Within transition-state theory on r²SCAN+rVV10, the reaction MoCl5 → MoCl4* + Cl* at a full inhibitor layer of acetylacetone (enol) (bound by Hacac + OH* → C5H7O2* + H2O; 3.1 per nm²), less one molecule per cell, on a-Ta2O5 with an OH site density of 4.7 sites/nm² (at a gas pressure of 10 Pa, in a 1.27 nm² simulation cell) (remark: not checked against measurements; from a constrained structure, not a true saddle; one patch of a glass that a learned potential made; the reference layer relaxed to a lower form; the slab has a lower form; with estimated vibrations) is found to have a base-10 logarithm of the Arrhenius A factor for reaction from the adsorbed precursor state in s⁻¹ at 400 °C of 13.2 and a decadic logarithm of the rate coefficient in s⁻¹ for reaction out of the adsorbed state at 400 °C of 9.4. Within transition-state theory on r²SCAN+rVV10, the reaction [C4H9S]* + SiH3(NiPr2) → NiPr2* + [C4H9S]SiH3 (SiH3(NiPr2) = (diisopropylamino)silane) at a full inhibitor layer of butanethiol (bound by BuSH → C4H9S* + ½ H2; 5.9 per nm²), less one molecule per cell, on Mo (110), bare (at a gas pressure of 10 Pa, in a 1.54 nm² simulation cell) (remark: not checked against measurements; from a constrained structure, not a true saddle; with estimated vibrations) is found to have a base-10 logarithm of the Arrhenius A factor for reaction from the adsorbed precursor state in s⁻¹ at 250 °C of 12.0 and a decadic logarithm of the rate coefficient in s⁻¹ for reaction out of the adsorbed state at 250 °C of -25.0. The reaction O-[C3H9Si]* + Mo(MeCp)(CO)2(NO) → O-Mo(CO)2(NO)* + [C3H9Si]MeCp (Mo(MeCp)(CO)2(NO) = dicarbonyl(methylcyclopentadienyl)(nitrosyl)molybdenum) at a full inhibitor layer of (dimethylamino)trimethylsilane (bound by SiMe3(NMe2) + H* → SiC3H9* + C2H7N; 2.7 per nm²) on amorphous Al2O3 with 7.2 OH per nm² (1.11 nm² cell, gas at 10 Pa) was studied in transition-state theory on r²SCAN+rVV10 (remark: not checked against measurements; one patch of a glass that a learned potential made; the slab has a lower form; with estimated vibrations), where its base-10 logarithm of the Arrhenius A factor for reaction from the adsorbed precursor state in s⁻¹ at 250 °C equals 11.3 and its decadic logarithm of the rate coefficient in s⁻¹ for reaction out of the adsorbed state at 250 °C equals -19.7. The reaction [C6H13S]* + HfCp(NMe2)3 → NMe2* + [C6H13S]Hf(C5H5)(NMe2)2 (HfCp(NMe2)3 = (cyclopentadienyl)tris(dimethylamido)hafnium) at a full inhibitor layer of hexanethiol (bound by HexSH → C6H13S* + ½ H2; 5.7 per nm²), less one molecule per cell, on bare Ru(0001) (1.57 nm² cell, gas at 10 Pa) was studied in transition-state theory on r²SCAN+rVV10 (remark: not checked against measurements; from a constrained structure, not a true saddle; with estimated vibrations), where its base-10 logarithm of the Arrhenius A factor for reaction from the adsorbed precursor state in s⁻¹ at 250 °C equals 8.4 and its decadic logarithm of the rate coefficient in s⁻¹ for reaction out of the adsorbed state at 250 °C equals -46.0. The reaction N-H* + MoCl5 → N-MoCl4* + HCl at a full inhibitor layer of pivalic acid (bound by tBuCOOH + NH2* → C5H9O2* + NH3; 3.4 per nm²) on amorphous Si3N4 with 4.3 NH2 and 4.3 NH per nm² (1.16 nm² cell, gas at 10 Pa) was studied in transition-state theory on r²SCAN+rVV10 (remark: not checked against measurements; from a constrained structure, not a true saddle; its edge-sharing tetrahedra may be unusually reactive; one patch of a glass that a learned potential made; the slab has a lower form; with estimated vibrations), where its base-10 logarithm of the Arrhenius A factor for reaction from the adsorbed precursor state in s⁻¹ at 400 °C equals 10.7 and its decadic logarithm of the rate coefficient in s⁻¹ for reaction out of the adsorbed state at 400 °C equals -31.4. Within transition-state theory on r²SCAN+rVV10, the reaction Ru(tmm)(CO)3 → Ru(tmm)(CO)2* + CO* (Ru(tmm)(CO)3 = tricarbonyl(trimethylenemethane)ruthenium) at a full inhibitor layer of thiophene (bound by thiophene → C4H3S* + ½ H2; 3.9 per nm²) on clean TiN(100) surface (at a gas pressure of 10 Pa, in a 1.78 nm² simulation cell) (remark: not checked against measurements; from a constrained structure, not a true saddle; its electronic state is in doubt; the top may be a constrained point on the way into the layer; with estimated vibrations) is found to have a base-10 logarithm of the Arrhenius A factor for reaction from the adsorbed precursor state in s⁻¹ at 250 °C of 13.1 and a decadic logarithm of the rate coefficient in s⁻¹ for reaction out of the adsorbed state at 250 °C of -4.7. Within transition-state theory on r²SCAN+rVV10, the reaction [CH3S]* + Hf(NMe2)4 → NMe2* + [CH3S]Hf(NMe2)3 (Hf(NMe2)4 = tetrakis(dimethylamido)hafnium) at a full inhibitor layer of methanethiol (bound by MeSH + OH* → CH3S* + H2O; 3.3 per nm²) on amorphous HfO2 with 6.7 OH per nm² (1.19 nm² cell, gas at 10 Pa) (remark: not checked against measurements; from a constrained structure, not a true saddle; one patch of a glass that a learned potential made; the products lie above the transition state; with estimated vibrations) is found to have a base-10 logarithm of the Arrhenius A factor for reaction from the adsorbed precursor state in s⁻¹ at 250 °C of 13.1 and a decadic logarithm of the rate coefficient in s⁻¹ for reaction out of the adsorbed state at 250 °C of 6.0. Within transition-state theory on r²SCAN+rVV10, the reaction [C11H19O2]* + HfCl4 → Cl* + [C11H19O2]HfCl3* at a full inhibitor layer of 2,2,6,6-tetramethyl-3,5-heptanedione (enol) (bound by Hthd → C11H19O2* + ½ H2; 1.3 per nm²) on W (110), bare (at a gas pressure of 10 Pa, in a 1.48 nm² simulation cell) (remark: not checked against measurements; from a constrained structure, not a true saddle; the top may be a constrained point on the way into the layer; with estimated vibrations) is found to have a base-10 logarithm of the Arrhenius A factor for reaction from the adsorbed precursor state in s⁻¹ at 250 °C of 12.1 and a decadic logarithm of the rate coefficient in s⁻¹ for reaction out of the adsorbed state at 250 °C of 4.6. Within transition-state theory on r²SCAN+rVV10, the reaction O-H* + Hf(NMe2)4 → O-Hf(NMe2)3* + HNMe2 (Hf(NMe2)4 = tetrakis(dimethylamido)hafnium) at a full inhibitor layer of butanoic acid (bound by nPrCOOH + OH* → C4H7O2* + H2O; 3.4 per nm²), less one molecule per cell, on amorphous SiO2 with 4.1 OH per nm² (1.45 nm² cell, gas at 10 Pa) (remark: not checked against measurements; from a constrained structure, not a true saddle; one patch of a glass that a learned potential made; the slab has a lower form; the true top may be higher; with estimated vibrations) is found to have a base-10 logarithm of the Arrhenius A factor for reaction from the adsorbed precursor state in s⁻¹ at 250 °C of 13.1 and a decadic logarithm of the rate coefficient in s⁻¹ for reaction out of the adsorbed state at 250 °C of 10.8. The reaction O-[C3H9Si]* + Hf(NMe2)4 → O-Hf(NMe2)3* + [C3H9Si]NMe2 (Hf(NMe2)4 = tetrakis(dimethylamido)hafnium) at a full inhibitor layer of (dimethylamino)trimethylsilane (bound by SiMe3(NMe2) + H* → SiC3H9* + C2H7N; 2.7 per nm²), less one molecule per cell, on OH-terminated a-WO3 (4.1 OH/nm²) as a model for tungsten native oxide (at a gas pressure of 10 Pa, in a 1.46 nm² simulation cell) was studied in transition-state theory on r²SCAN+rVV10 (remark: not checked against measurements; from a constrained structure, not a true saddle; one patch of a glass that a learned potential made; the constraint may raise the top; with estimated vibrations), where its base-10 logarithm of the Arrhenius A factor for reaction from the adsorbed precursor state in s⁻¹ at 250 °C equals 9.6 and its decadic logarithm of the rate coefficient in s⁻¹ for reaction out of the adsorbed state at 250 °C equals -13.2. The reaction [C4H9S]* + RuCp2 → C5H5* + [C4H9S]Ru(C5H5) (RuCp2 = bis(cyclopentadienyl)ruthenium) at a full inhibitor layer of butanethiol (bound by BuSH → C4H9S* + ½ H2; 6.1 per nm²) on bare Cu(111) (1.48 nm² cell, gas at 10 Pa) was studied in transition-state theory on r²SCAN+rVV10 (remark: not checked against measurements; a surface atom is drawn up, over an unknown barrier; an inhibitor lifts off the surface, over an unknown barrier; from a constrained structure, not a true saddle; its electronic state is in doubt; with estimated vibrations), where its base-10 logarithm of the Arrhenius A factor for reaction from the adsorbed precursor state in s⁻¹ at 250 °C equals 12.7 and its decadic logarithm of the rate coefficient in s⁻¹ for reaction out of the adsorbed state at 250 °C equals -39.1. The reaction HfCl4 → HfCl3* + Cl* at a full inhibitor layer of acetylacetone (enol) (bound by Hacac → C5H7O2* + ½ H2; 2.7 per nm²) on Co (0001), bare (at a gas pressure of 10 Pa, in a 1.47 nm² simulation cell) was studied in transition-state theory on r²SCAN+rVV10 (remark: not checked against measurements; from a constrained structure, not a true saddle; the inhibitors move aside, over an unknown barrier; the top may be a constrained point on the way into the layer; with estimated vibrations), where its base-10 logarithm of the Arrhenius A factor for reaction from the adsorbed precursor state in s⁻¹ at 250 °C equals 12.1 and its decadic logarithm of the rate coefficient in s⁻¹ for reaction out of the adsorbed state at 250 °C equals 12.1.